Calculated properties

Al substituting for Mo at the (114)[1-10] symmetric tilt grain boundary in C11b MoSi2, substituting for Mo 2.6 Å from the boundary plane, one solute atom per 0.81 nm² by r2SCAN (remark: not checked against measurements) -> segregation energy from a substitutional site in bulk MoSi2 (negative if bound) -1.22 eV
amorphous In-Ga-Zn-O (In:Ga:Zn = 4:1:1), O atom (of a hydroxyl; neighbours In at 2.11 Å (which has 5 O), In at 2.15 Å (5 O); H at 0.990 Å; 0.99 Å from the defect) at interstitial H (charge +1; as a hydroxyl; nearest metals In at 2.6 Å, In at 2.6 Å, In at 2.7 Å, In at 3.2 Å and In at 3.5 Å), broadening = 1 eV, energy calibrated to expt. ZnO peak by LAK with a full core hole on r2SCAN geometries (remark: not checked against measurements; a learned potential made the glass; the structure isn't a minimum in HSE06) -> peak cross-section of the O K-edge absorption (1st of 2 peaks) 1.26 Mb, peak cross-section of the O K-edge absorption (2nd of 2 peaks) 0.40 Mb
V_Se in free-standing monolayer GaSe by HSE06 (remark: such values missed their lab check) -> transition level above valence band (-1/-2) 2.86 eV, transition level below conduction band (-1/-2) -0.01 eV, transition level relative to the vacuum level (-1/-2) -3.45 eV
reaction of Sn(OH)3(OSn(OH)3) with H2O2 in water to yield Sn(OH)3(OOH) and Sn(OH)4, solutes in molecular (undissociated) form, 1 M in pure water, implicit solvation only by DLPNO-CCSD(T)/CBS//B3LYP-D4 plus ωB97M-V/SMD solvation (remark: checked against only a few measurements) -> Gibbs energy of reaction at 25 °C 12.4 kJ/mol
vacant O site with H and F introduced, near the interface of amorphous HfO2 on amorphous InGaZn4O7, within non-crystalline InGaZn4O7, 0.6 Å from interface no. 1 by HSE06 (remark: one site in one model; a nearby site is lower; a lower state of another sort isn't counted; includes a wider rearrangement of the stack; a lower structure may be missing; not checked against measurements) -> binding energy (positive if bound) relative to a free H atom and a free F atom (charge +2 before and after) 7.93 eV, binding energy (positive if bound) relative to a free H atom and a free F atom (Fermi level at the VBM of amorphous InGaZn4O7) 7.93 eV, binding energy (positive if bound) relative to a free H atom and a free F atom (Fermi level at mid-gap of amorphous InGaZn4O7) 7.93 eV, binding energy (positive if bound) relative to a free H atom and a free F atom (Fermi level at the CBM of amorphous InGaZn4O7) 7.93 eV
conversion of IrCl3* + SiCl3* into IrCl2* + SiCl4* on the Si-terminated IrSi(011) slab (bulk cell with b < a < c) by harmonic transition-state theory on rev-vdW-DF2 (remark: this method missed its lab check on barriers; a bond is so stretched that an adsorbate may be little more than its pieces; the barrier may be far too high, as the path may not begin at the reactant's lowest pose; the path may not begin at the reactant's pose; further bonds break past the saddle) -> log10 of the forward rate constant in s⁻¹ (200 °C, per site at unit coverages) -4.1, log10 of the forward rate constant in s⁻¹ (300 °C, per site at unit coverages) -1.2, log10 of the forward rate constant in s⁻¹ (400 °C, per site at unit coverages) 0.8
beta-Si3N4 in P6_3/m, N_i defect, charge +1, C1 symmetry, local vibrational mode: the highest of 2, mainly a stretch of N-N by r2SCAN (remark: the structure may be metastable in r2SCAN) -> share of the mode's kinetic energy (on the defect's N) 0.50, share of the mode's kinetic energy (on an N 1.25 Å from the defect's N) 0.50, angle of the motion from the c axis (for the defect's N) 77 degrees
P in place of Al at the RuAl(110) / TiN(111) (Ti-terminated) coincidence interface, substitutional solute on the Al sublattice at 1.5 Å from the interfacial plane, 1.64 nm² per solute, 13:21 supercell matching, rotation 11.3°, in-plane strain in TiN of 1.7% and -1.2% by r2SCAN (remark: not checked against measurements; an idealized interface, with no sites tried inside the TiN) -> segregation energy from a substitutional site in bulk RuAl (negative if bound) -0.71 eV
adsorbed NO on Al/Rh-terminated RhAl(110) by optB88-vdW//rev-vdW-DF2 (remark: the same calculation in rev-vdW-DF2 missed its lab check) -> adsorption energy (negative if bound) -1.64 eV, formation energy (against NH3(g), H2O(g) and H2(g)) 2.46 eV
pristine Mo(110) surface, reaction EtSH → SEt* + H* (dissociative adsorption), A = 1.12 nm² per surface cell by r2SCAN+rVV10 (remark: not checked against measurements) -> adsorption energy before reaction (negative if bound) -1.91 eV, reaction energy (from the separated reactants to the product) -3.67 eV
polar orthorhombic (Pca21) ZrO2 with Al on 3.12% of the cation sites and Ta on 3.12% of the cation sites, stress-free, one quasi-random Zr30AlTaO64 cell by r2SCAN+rVV10 -> mean static permittivity (at fixed strain) 25.5, static permittivity along the long axis a (at fixed strain) 21.2, static permittivity along b (at fixed strain) 27.4, static permittivity along the polar axis c (at fixed strain) 28.0
hexagonal InN in P6_3mc, inversion domain boundary described by Holt's model, with (10-10) boundary plane,, after a lateral shift from the ideal structure by LDA on r2SCAN geometries (remark: not checked against measurements) -> fault energy 1998 mJ/m²
freestanding (111)-oriented film of cubic ZrO2 (P-43m, 8 cation layers thick), unpassivated, symmetry enforced by PBEsol on r2SCAN+rVV10 geometries (remark: not checked against measurements; keeps its phase only while its symmetry is held) -> surface energy (mean of both faces) 1.13 J/m², energy relative to the bulk monoclinic (P21/c) phase 299.4 meV per cation, magnitude of the difference between its faces' vacuum levels 0.08 eV
amorphous InGaZnO4 quenched at 270 K/ps, O atom (bonded to 1 In and 3 Zn at 1.96 to 2.22 Å), pristine, quenched model 6 by HSE06 on r2SCAN geometries (remark: such values missed their lab check; a learned potential made the glass; the sign means little, as η is near 1) -> quadrupole coupling C_Q of ¹⁷O -3.64 MHz
AlSb in F-43m, interstitial H, charge -1 by r2SCAN -> distance from H to Al (the 2 nearest Al) 1.84 Å, stretching force constant between H and Al (the 2 nearest Al) 1.6 eV/Å², distance from H to Sb (the nearest Sb) 2.95 Å, stretching force constant between H and Sb (the nearest Sb) 1.3 eV/Å², distance from H to Al (the 3rd to 4th nearest Al) 3.02 Å, stretching force constant between H and Al (the 3rd to 4th nearest Al) -0.2 eV/Å²
gaseous AlCl3 by ωB97X-D3(BJ) -> dipole moment 0.00 D
MoN in Pnma, Mo migration by the vacancy mechanism, self-diffusion, axes b < c < a, rich limits set by the pure elements or spontaneous vacancies, ignoring other compounds by RPBE on r2SCAN geometries (remark: the same calculation in r2SCAN missed its lab check; the perfect host can distort, which makes this less sure; a lower path may be missing; diffusion in real samples may be far faster) -> activation energy of diffusion with equilibrium vacancies (Mo-rich) 3.19 eV, activation energy of diffusion with equilibrium vacancies (N-rich) 2.75 eV
dissociation of adsorbed RuHF4 into RuF4* and H* on Al-terminated RuAl(100) by r2SCAN+rVV10//rev-vdW-DF2 (remark: the same calculation in rev-vdW-DF2 missed its lab check) -> activation barrier from the adsorbed reactant 0.46 eV
reaction CoCp2* → Co(Cp)* + (Cp)* on Co(0001) by optB88-vdW//rev-vdW-DF2 (remark: this method puts whole depositions too far uphill) -> reaction energy (each species adsorbed separately) -1.46 eV
gas-phase reaction AsH2(SMe) → AsH2 + SMe by a collision-limit estimate on r2SCAN-D4//PBE0-D3(BJ) (remark: not checked against measurements) -> log10 of an upper bound on the high-pressure rate constant in s⁻¹ (200 °C) -7.6, log10 of an upper bound on the high-pressure rate constant in s⁻¹ (300 °C) -3.2, log10 of an upper bound on the high-pressure rate constant in s⁻¹ (400 °C) -0.1
the reaction Ru(CH3)Cp(CO)2* + O* → Ru(CH3)Cp(CO)* + CO2* on Ru(0001) by harmonic transition-state theory on optB88-vdW//rev-vdW-DF2 (remark: the same calculation in rev-vdW-DF2 missed its lab check on barriers; a lower path, on which other bonds change too, may exist) -> log10 of the forward rate constant in s⁻¹ (200 °C, per site at unit coverages) -5.4, log10 of the forward rate constant in s⁻¹ (300 °C, per site at unit coverages) -2.3, log10 of the forward rate constant in s⁻¹ (400 °C, per site at unit coverages) -0.1, log10 of the backward rate constant in s⁻¹ (300 °C, per site at unit coverages) 5.4
clean copper (111) surface, tricarbonyl(2,3-dimethylbutadiene)ruthenium adsorbed on a full inhibitor layer of pyridine (bound by pyridine → C5H4N* + ½ H2; 4.7 per nm²), less one molecule per cell,, A = 1.48 nm² per cell by transition-state theory on r2SCAN+rVV10 (remark: not checked against measurements; with estimated vibrations) -> Arrhenius activation energy of molecular desorption (250 °C) 0.81 eV, log10 of the prefactor of molecular desorption in s⁻¹ (250 °C) 18.4, log10 of the rate constant of molecular desorption in s⁻¹ (150 °C) 8.8, log10 of the rate constant of molecular desorption in s⁻¹ (250 °C) 10.7, log10 of the rate constant of molecular desorption in s⁻¹ (350 °C) 11.9
single Na atom on unsupported pristine single-layer graphene at 6% equibiaxial tensile strain by RPBE on r2SCAN+rVV10 geometries (remark: not checked against measurements) -> barrier to pass through the sheet from where it lands 10.99 eV
antiparallel bilayer of WSi2N4 sliding from AbBcBbA BaAcAaB to AbBcBbA CbBaBbC stacking, stacking sequence read from the bottom up, capital letters denote anions by r2SCAN+rVV10 -> lattice constant (fixed at the lone layer's) 2.895 Å
amorphous In-Ga-Zn-O (In:Ga:Zn = 5:1:3), O atom (of a hydroxyl; neighbours In at 2.19 Å (which has 6 O), In at 2.21 Å (6 O), In at 2.44 Å (6 O); H at 0.966 Å; 0.97 Å from the defect) at interstitial H (charge +1; as a hydroxyl; nearest metals Zn at 2.3 Å, In at 2.6 Å, In at 2.7 Å, In at 2.7 Å and Zn at 3.0 Å), broadening = 1 eV, energy calibrated to expt. ZnO peak by LAK with a full core hole on r2SCAN geometries (remark: not checked against measurements; a learned potential made the glass) -> peak cross-section of the O K-edge absorption (1st of 3 peaks) 1.41 Mb, peak cross-section of the O K-edge absorption (2nd of 3 peaks) 0.72 Mb, peak cross-section of the O K-edge absorption (3rd of 3 peaks) 0.61 Mb
(10-14)-oriented CoCl2 surface, reaction Co* + Cl* + CH3OH(g) → Co(OCH3)* + HCl(g) at a top Co atom (originally bonded to 5 Cl), surface area of 1.49 nm² per cell by rev-vdW-DF2//r2SCAN+rVV10 (remark: not checked against measurements) -> reaction energy of the ligand's uptake 0.45 eV
Si3N4 on polar Al0.25Ga0.75N surfaces, N atom (bonded to 1 Si at 1.88 Å, 1 Al at 1.89 Å and 2 Ga at 1.98 to 2.04 Å; 5.2 Å from the defect's centre; 0.7 Å into the Al0.25Ga0.75N from the interface at the N face (000-1) of Al0.25Ga0.75N) at an N vacancy (charge -1; 1.8 Å into the amorphous Si3N4 from the interface at the N face (000-1) of Al0.25Ga0.75N) in a stack by HSE06 (remark: one small model of the interface) -> intrinsic-atomic-orbital (IAO) charge of N (ground state) -0.95 e
cubic Mo3Al in Pm-3n, Cl_i diffusion, P_Cl2 = 1 bar, hypothetical dilute solution with compound formation suppressed by r2SCAN + harmonic transition-state theory (remark: not checked against measurements) -> log10 of the permeability in atoms/(m s) (100 °C) -73.6, log10 of the permeability in atoms/(m s) (400 °C) -33.0, log10 of the permeability in atoms/(m s) (800 °C) -14.1
hexagonal MoC in P-6m2, Ru_Mo defect by optB86b-vdW on r2SCAN geometries (remark: not checked against measurements) -> solution energy (against bulk Ru and bulk Mo) 0.98 eV
α-quartz SiO2 in P3221, interstitial As by r2SCAN with HSE06 band edges (remark: a lower state may be missing; the host's gap may be too narrow) -> transition level above valence band (0/-1) 5.65 eV, transition level below conduction band (0/-1) 2.14 eV, transition level above valence band (-1/-2) 6.86 eV, transition level below conduction band (-1/-2) 0.94 eV
solid In(C7H14NOS)3 (C7H14NOS has SMILES CC(C)N(C(=O)[S-])C(C)C), molecular crystal, space group P-1, 2 formula units per primitive cell by r2SCAN-D4//rev-vdW-DF2 (remark: the same calculation in rev-vdW-DF2 missed its lab check on differences between like compounds) -> static sublimation energy (no vibrations) 167.3 kJ/mol, sublimation enthalpy at 298 K 163.9 kJ/mol, D4 dispersion part of the static sublimation energy 111.1 kJ/mol
chlorinated rutile TiO2(110) (2.6 terminal Cl/nm², 2.6 bridging Cl/nm²), etch step *TiCl + *O + HF(g) + HF(g) → *TiCl-F + *O-H + HF(g) (HF splitting its H-F bond over TiCl and O, with a second HF as the proton's relay), surface area of 1.15 nm² per cell by r2SCAN+rVV10 (remark: not checked against measurements; includes the strain of a crowded layer; other bonds change too; sensitive to the slab's thickness; the product isn't quite the equation's) -> reaction energy (from the separated reactants to the separated products) -1.26 eV, reaction energy (from the separated reactants to the adsorbed products, before desorption) -1.90 eV, desorption energy of the gaseous product 0.64 eV